First-principles data

vdW-DF-C09 gives PtRh2Cu3 [P3m1, #156] (cell parameters taken from Ru3Rh2Pt) an electronic density of states near the Fermi level (within about 0.2 eV) of 1.263 states/eV per atom and a maximum site-projected spin moment of 0.003 μ_B.